## CsHg2InCl8 [#2]
r²SCAN+rVV10 results
calculated spin-orbit-corrected direct band-gap energy: 2.96 eV

## K8Bi2Po [#71]
r²SCAN+rVV10 results
calculated spin-orbit-corrected direct band-gap energy: 0.25 eV

## RbAg2TaCl8 [#2]
r²SCAN+rVV10 results
calculated spin-orbit-corrected direct band-gap energy: 1.14 eV

## Cs3AcU2S9 [#164]
r²SCAN+rVV10 results
calculated spin-orbit-corrected direct band-gap energy: 0.47 eV